Computed values

freestanding (100)-oriented Hf0.5Zr0.5O2 thin film 4 cation layers thick, cut from the ferroelectric orthorhombic Pca2_1 phase, polar axis c, Hf and Zr in alternate planes, bare; r2SCAN+rVV10 (remark: not checked against measurements; it may have no barrier to the lower form; only metastable); polar displacement at the film center normalized to the bulk value (along the bulk polar direction): 37 %; magnitude of the in-plane cation–anion polar displacement at the film center: 0.129 Å; u_cation − u_anion at the slab center, projected on the normal pointing to the positive face: 0.005 Å
freestanding (110)-oriented HfO2 thin film 12 cation layers thick, cut from the ferroelectric orthorhombic Pca2_1 phase, polar axis c, bare; r2SCAN+rVV10 (remark: not checked against measurements); polar displacement at the film center normalized to the bulk value (along the bulk polar direction): 100 %; magnitude of the in-plane cation–anion polar displacement at the film center: 0.287 Å; magnitude of the relative cation–anion displacement along the surface normal in the middle of the slab: 0.000 Å
freestanding (101)-oriented ZrO2 thin film 4 cation layers thick, cut from the ferroelectric orthorhombic Pca2_1 phase, polar axis c, bare; r2SCAN+rVV10 (remark: not checked against measurements); polar displacement at the film center normalized to the bulk value (along the bulk polar direction): 47 %; magnitude of the in-plane cation–anion polar displacement at the film center: 0.178 Å; u_cation − u_anion at the slab center, projected on the normal pointing to the positive face: 0.016 Å